Simulation summary

r²SCAN gives InTiHfN(10-10) (space group P-3m1, trigonal) (8.2 Å film) a density of states within about 0.2 eV of the Fermi energy of 0.764 states/eV per atom. HSE12s gives Ga2LaSr(010) (space group P21/m, monoclinic) (10.8 Å film) a density of states within about 0.2 eV of the Fermi energy of 0.736 states/eV per atom. PBEsol predicts that VNiO4(001) (space group C2/m, monoclinic) (12.0 Å film) has a density of states within about 0.2 eV of the Fermi energy of 0.290 states/eV per atom, a spin polarization near the Fermi level of -8.68 % and a max. atomic spin moment ms of 0.844 Bohr magnetons. HSE06 gives InAu2Mg3(101) (space group P4/mmm, tetragonal) (6.3 Å film) a density of states within about 0.2 eV of the Fermi energy of 0.394 states/eV per atom. PBEsol+SOC gives Ir2BaB2(101) (space group I4/mmm, tetragonal) (7.4 Å film) a density of states within about 0.2 eV of the Fermi energy of 0.511 states/eV per atom. PBEsol predicts that Cu3Pt(0001) (space group P63/mmc, hexagonal) (4.2 Å film) (remark: doubtful) has a density of states within about 0.2 eV of the Fermi energy of 0.465 states/eV per atom. MS-PBEl predicts that W2Nb(100) (space group Cmmm, orthorhombic) (9.6 Å film) has a density of states within about 0.2 eV of the Fermi energy of 0.852 states/eV per atom. HISS predicts that Co6TaSi6(10-11) (space group P6/mmm, hexagonal) (7.3 Å film) has a density of states within about 0.2 eV of the Fermi energy of 0.329 states/eV per atom. PBEsol predicts that AgPd8Te2(110) (space group C2/m, monoclinic) (7.8 Å film) has a density of states within about 0.2 eV of the Fermi energy of 0.633 states/eV per atom. HSE06 gives Zn3Ni2IrZr3(10-10) (space group P-62m, hexagonal) (18.3 Å film) a density of states within about 0.2 eV of the Fermi energy of 0.532 states/eV per atom. LDA gives the (11-20) surface of HfPdNiAl (space group P-6m2) (6.2 Å film) a density of states within about 0.2 eV of the Fermi energy of 0.834 states/eV per atom. HSE06 predicts that a (110) slab of Cu3Ag (about 8 Å thick ({100} on the underlying cubic axes), with Pt for the outermost Ag) (remark: doubtful) has a density of states within about 0.2 eV of the Fermi energy of 0.194 states/eV per atom. r²SCAN gives AuCoBaP(100) (space group P4/nmm, tetragonal) (5.7 Å film) a density of states within about 0.2 eV of the Fermi energy of 0.470 states/eV per atom, a spin polarization near the Fermi level of -24.44 % and a max. atomic spin moment ms of 0.168 Bohr magnetons. HSE06 gives Al2CuSc3(101) (space group P4/mmm, tetragonal) (12.3 Å film) a density of states within about 0.2 eV of the Fermi energy of 0.395 states/eV per atom. rev-vdW-DF2 gives a (001) film of Cr2Rh5 (about 10 Å thick ({11-23} on the underlying hexagonal axes), with Au for the outermost Rh) (remark: doubtful) a density of states within about 0.2 eV of the Fermi energy of 1.180 states/eV per atom, a spin polarization near the Fermi level of 5.13 % and a max. atomic spin moment ms of 2.710 Bohr magnetons. mBEEF predicts that CuPd2Ta (space group I4/mmm, tetragonal) has a density of states within about 0.2 eV of the Fermi energy of 0.474 states/eV per atom and an average Fermi velocity of 2.718 10⁵ m/s.